crystal  symmetry  method  remark  ΔH_mix relative to SrNiO3 (Pm-3m) and SrMnO3 (Pm-3m) [meV atom⁻¹]
Sr3Mn2NiO9  P-3m1, trigonal  GGA-PBEsol  doubtful: the cell and its end members may not have kept one structure  -13.12